Calculated properties

Within DFT (r2SCAN), TiTa2 (I4/mmm) (constrained to the TiV2 lattice) (remark: doubtful) is found to have a room-temperature resistivity of 41.2 uOhm cm.

CsRbThBaS4 (P2/m) (constrained to the CsRbThPbS4 lattice) was studied in hybrid DFT (HSE06), where its lowest zone-center optical phonon frequency (negative if imaginary) equals 47.37 cm⁻¹.

Pt8NiPd (P4/m) (+0.8% biaxial strain in the (001) plane) was studied in DFT-PBEsol (remark: without LO-TO splitting), where its top zone-centre optical mode equals 205 cm⁻¹.

Within DFT (r2SCAN), Ba3Pd3Zn3CdSi2 (Cm) is found to have a formation energy of -0.48 eV/atom.